Simulation summary

Formula; Space group; System; Method; Remark; Result
NiTeSe (11-20); P3m1, #156; 7.4 Å thick film; DFT-LDA; -; average DOS within approximately ±0.2 eV of the Fermi level 0.653 states/eV per atom
TiAlGa2O6; R3; -; GGA-PBEsol; -; "volumetric mass density 5.315 g/cm3; average nearest-neighbor distance ⟨dNN⟩ 1.917 Å; a 4.991 Å; unit cell dimension c 13.48 Å; mean separation ⟨d⟩ between aluminum and its 6 closest neighbors 1.925 Å; mean separation ⟨d⟩ between gallium and its 6 closest neighbors 2.025 Å"
auricupride (AuCu3); -; (1 1 1) surface, 10.9 Å thick film; PBE+D3(BJ); -; E_vac − EF 4.85 eV
ordered Mg0.75Zn0.25O; Pm-3m, #221; neutral H_i defect, 32-atom simulation cell; GGA-PBE; doubtful; "M_tot per cell 0.410 Bohr magnetons; maximum local spin moment 0.030 Bohr magnetons"
ordered Ba0.5Sr0.5HfO3; Cmmm, #65; -; GGA-PBE; -; Debye temperature from elastic constants 479.0 K
cubic RbKTiCl6; F-43m, No. 216; neutral antisite K on the Rb sublattice, 36-atom cell; GGA-PBE; -; "computed width of the largest electronic gap close to EF 2.070 eV; computed energy gap between occupied and unoccupied states 2.070 eV"
ordered Sn0.5Ge0.5Se2; -; ultrathin sheet; GGA-PBE; -; "a 3.749 Å; b-axis lattice constant 6.501 Å; thickness between the outermost atoms 3.139 Å"
Si5C; I-4m2; (100) surface, 3.6 Å film, hydrogen-capped; r2SCAN meta-GGA; -; electron affinity χ 3.31 eV